[RPBE] zirconium monochloride (space group R-3m), (0001) slab: adsorption energy of OOH by RPBE = 5.05 eV
[RPBE] LiMgPdGa (space group F-43m), (110) slab, slab: large: adsorption energy of OOH by RPBE = 1.987 eV
[RPBE] Cu3O2F2 (space group P2_1/c), (110) slab (remark: relaxed again to a volume 11% larger than its try's): adsorption energy of OOH by RPBE = 3.80 eV
[RPBE] Cu2CdSnTe4 (space group I-4), (110) slab, slab: large: adsorption energy of OOH by RPBE = 3.391 eV